First-principles data

crystal  symmetry  method  result
BaCu13  Fm-3c  r²SCAN  density 8.19 g/cm³; energy above competing phases -3 meV/atom; cohesive energy 3.77 eV/atom; states at Fermi level 0.33 per eV per atom
Y2Mg2Ni  I4/mmm  DFT-LDA  density 4.33 g/cm³; states at Fermi level 0.48 per eV per atom
CsNi₄CuSnS₂  P4/mmm, No. 123  r2SCAN+rVV10  density 6.81 g/cm³; energy above competing phases 21 meV/atom; cohesive energy 4.30 eV/atom; states at Fermi level 0.60 per eV per atom
LaCO  C2/m, No. 12  r2SCAN+rVV10  density 5.43 g/cm³; cohesive energy 7.08 eV/atom
BaYAc₂SbTe₃  P4/mmm, No. 123  r2SCAN+rVV10  density 6.72 g/cm³; energy above competing phases 67 meV/atom; cohesive energy 4.78 eV/atom; states at Fermi level 0.36 per eV per atom
copper vanadium oxide CuVO₄  Imma, No. 74  r2SCAN+U+rVV10  density 4.65 g/cm³; energy above competing phases 130 meV/atom
ordered ScGa₀.₅Al₀.₅Te₃  Cm, No. 8  r²SCAN  density 5.05 g/cm³; energy above competing phases 83 meV/atom; cohesive energy 3.71 eV/atom
rhenium aluminum silicide Re₉Al₈Si₁₀  P4/nmm, No. 129  r²SCAN  density 9.96 g/cm³; energy above competing phases 21 meV/atom; cohesive energy 5.79 eV/atom; states at Fermi level 0.15 per eV per atom